compound, symmetry, case, theory, remark, result
AcIrH6, R-3m, "Zr substituting for Ac, 1 in 4", PBEsol+SOC, doubtful, "net spin moment of the cell 0.406 μB; largest spin moment on one atom 0.288 μB; largest orbital moment on one atom, in size 0.007 μB"
Gd2Zr2O7, Fd-3m, "P substituting for O (next to 4 Gd), 1 in 28", DFT (r2SCAN), -, net spin moment of the cell 57 μB; largest spin moment on one atom 6.921 μB
Cd2GeSiP4, "I-4, tetragonal", "Sn_P defect, sublattice concentration 1/20", r²SCAN+D3(BJ), -, net spin moment of the cell 1 μB; largest spin moment on one atom 0.123 μB
RuTiSr2O6, "Fm-3m, cubic", "V_Ru[0] defect, supercell of 40 atoms", HSE12, -, net spin moment of the cell 8 μB; largest spin moment on one atom 1.837 μB
SnTi3O7, P21/m, "Bi substituting for Sn, 1 in 4", hybrid DFT (HSE06), doubtful, net spin moment of the cell 0.500 μB; largest spin moment on one atom 0.103 μB
HgZnC4N4Se4, P1, "neutral N vacancy, 28-atom cell", DFT (r2SCAN), doubtful: it relaxed to a cell whose proportions differ from the given one's by over 8%, net spin moment of the cell 1 μB; largest spin moment on one atom 0.408 μB
BaZnCr2O8, R-3, "neutral Cr vacancy, 36-atom cell", r²SCAN+rVV10, -, net spin moment of the cell 6 μB; largest spin moment on one atom 1.434 μB
ferroelectric TaLiO3, "R3c, rhombohedral", "Rh_Li defect, sublattice concentration 1/8", DFT-LDA, -, net spin moment of the cell 2 μB; largest spin moment on one atom 1.459 μB
EuHCl, "P4/nmm, tetragonal", "La_Eu defect, sublattice concentration 1/8", hybrid DFT (HSE06), doubtful, net spin moment of the cell 49.5 μB; largest spin moment on one atom 6.728 μB
GaNiCoHf, "F-43m, cubic", "Ge_Ga defect, sublattice concentration 1/8", DFT (PBEsol), doubtful, net spin moment of the cell 0.000 μB
GeBi2Te4, "R-3m, rhombohedral", "Pd_Ge defect, sublattice concentration 1/4", MVS, -, net spin moment of the cell 1.999 μB; largest spin moment on one atom 0.759 μB
SnHf3S4Se4, "P3m1, trigonal", "Br_S defect (site 2 of 4), sublattice concentration 1/12", vdW-DF, "doubtful: the moment doesn't fit the electron count, so bands are partly filled on this k-mesh", net spin moment of the cell 0.534 μB; largest spin moment on one atom 0.116 μB
AlWO4, "C2/m, monoclinic", "B_O defect (site 2 of 3), sublattice concentration 1/24", BEEF-vdW, -, net spin moment of the cell 1 μB; largest spin moment on one atom 0.686 μB
Zr2TiS3Se3, -, "Ta substituting for Zr (next to 3 S and 3 Se) in a sheet, 1 in 6", DFT (r2SCAN), -, net spin moment of the cell 1 μB; largest spin moment on one atom 0.220 μB
PdCo2NiGe2, P3m1, "Pt substituting for Ni, 1 in 6", BLYP, doubtful, net spin moment of the cell 1.186 μB
hexagonal LiO, "P63/mmc, hexagonal", "Zr_Li defect (site 2 of 2), sublattice concentration 1/16", rSCAN, -, net spin moment of the cell 3 μB; largest spin moment on one atom 0.414 μB
SnFe2ScO6, "R3, rhombohedral", "Sc_i[0] defect, supercell of 40 atoms", hybrid DFT (HSE06), -, net spin moment of the cell 1 μB
Zn4FeZr, "F-43m, cubic", "Cr_Fe defect, sublattice concentration 1/4", optPBE-vdW, -, net spin moment of the cell 2.08 μB; largest spin moment on one atom 1.529 μB
PuBr3, "Cmcm, orthorhombic", "Cd_Pu defect, sublattice concentration 1/6", HSE06+D3(BJ), -, net spin moment of the cell 24 μB; largest spin moment on one atom 4.757 μB
Ca3SbBr3, "Pm-3m, cubic", "Si_Sb defect, sublattice concentration 1/4", TASK, -, net spin moment of the cell 1 μB; largest spin moment on one atom 0.199 μB
MoMgN2, "P63/mmc, hexagonal", "Mn_Mg defect, 5.56% Mn substitution", DFT (PBEsol), -, net spin moment of the cell 5 μB; largest spin moment on one atom 3.886 μB
IrCa4O6, "R-3c, rhombohedral", "Sb_Ir defect, sublattice concentration 1/4", DFT (PBEsol), -, net spin moment of the cell 2 μB; largest spin moment on one atom 0.429 μB
In2TlCsI4, "P2/m, monoclinic", "V_Cs[0] defect, supercell of 32 atoms", DFT (r2SCAN), -, net spin moment of the cell 1 μB; largest spin moment on one atom 0.358 μB
GeAl2O4, Ama2, "Cd substituting for Al, 1 in 12", DFT (r2SCAN), -, net spin moment of the cell 1 μB; largest spin moment on one atom 0.190 μB
BaLaAgS3, C2/m, "neutral La-on-Ag antisite, 36-atom cell", r²SCAN+D3(BJ), "doubtful: the moment doesn't fit the electron count, so bands are partly filled on this k-mesh", net spin moment of the cell 1 μB; largest spin moment on one atom 0.171 μB
Cd2GeAs4, "Pnma, orthorhombic", "vanadium at the cadmium position, sublattice concentration 1/8", DFT (r2SCAN), -, net spin moment of the cell 3 μB; largest spin moment on one atom 2.477 μB
Sn3VS8, "R-3m, rhombohedral", "Cu_i[0] defect, supercell of 24 atoms", HSE12s, -, net spin moment of the cell 3.008 μB; largest spin moment on one atom 1.829 μB
monoclinic Gd2O3, -, "Ca_Gd defect (site 2 of 3), sublattice concentration 1/12", DFT (r2SCAN), -, net spin moment of the cell 76 μB; largest spin moment on one atom 6.750 μB
FeLa2NaO6, "R-3, rhombohedral", "H_i[0] defect, supercell of 30 atoms", GAM, -, net spin moment of the cell 8.001 μB; largest spin moment on one atom 2.500 μB
CrZnScO4, "Imma, orthorhombic", "Zn_Sc[0] defect, supercell of 28 atoms", DFT (PBEsol), doubtful, net spin moment of the cell 0.000 μB; largest spin moment on one atom 2.231 μB
ZnAg2ScF7, "Imm2, orthorhombic", "Cu_Zn defect, sublattice concentration 1/4", HLE17, -, net spin moment of the cell 1 μB; largest spin moment on one atom 0.727 μB
ordered GaTe0.625S0.375, "P3m1, trigonal", "Sb_S defect (site 2 of 3), sublattice concentration 1/9", HSE06+D3(BJ), doubtful, net spin moment of the cell 1 μB